| compound | space group | functional | magnetization M [μB per atom] |
|---|---|---|---|
| MgTe2 | Pbca, no. 61 | r2SCAN+rVV10 | 0.00 |
| Cu2HgGeTeS3 | Cm, no. 8 | r2SCAN | 0.00 |